Computed values

Task: estimate the r²SCAN result for a (001) slab of Ti6CrFe5N2 (P4mm, no. 99) (another cut of the same face).
Answer: surface energy γ 1.8 J m⁻²

Task: estimate the r2SCAN+rVV10 result for SnNbF6 (I4/m, no. 87).
Answer: mass density 4.28 g/cc, signed distance to the hull of all other phases (positive above) 107 meV per atom and cohesive energy (E_coh) 4.84 eV atom⁻¹

Task: estimate the r2SCAN+U result for LiFeP2O7 (P-1, no. 2).
Answer: modulus of elasticity in shear 85 GPa and elastic modulus (E) 211 GPa

Task: estimate the r²SCAN result for BaMn3Se4 (P3121, no. 152).
Answer: volume 28 Å^3/atom

Q: What does r²SCAN give for MnTh2N4 (I4/mmm, no. 139)?
A: The volume is 13 Å^3/atom.

Task: estimate the r²SCAN result for TiVSb (P-3m1).
Answer: volume 18 Å^3/atom

Task: estimate the r²SCAN result for ScZr3N5 (Cm).
Answer: mass density 5.46 g/cc and cohesive energy (E_coh) 6.88 eV atom⁻¹

Task: estimate the r²SCAN result for TaV3Al12 (P42/mnm, no. 136).
Answer: formation energy from the elements -0.3 eV atom⁻¹

Q: What does a study of an altermagnet's splitting in HSE06 (with r2SCAN+rVV10's k-mesh correction) give for Ag2BiXeF11 (C2/c, no. 15) (remark: from a coarse k-mesh)?
A: The mean AM spin splitting at the HSE06 level is 0.162 eV.

Q: What does the RPA on formation and cohesion (on r2SCAN's orbitals) give for Cs2SiSb2 (Ibam)?
A: The formation energy E_f at the RPA level is -0.43 eV atom⁻¹.

Task: estimate the r²SCAN result for Ti2AuZnSb3 (Cm).
Answer: volume 20 Å^3/atom

Q: What does HSE give for TcTe2O6 (I4cm)?
A: The largest local moment is 1.47 Bohr magnetons, the magnetisation μ0M is 0.00 T and the energy by which FM order is favored over the best competing order is -323 meV per magnetic atom.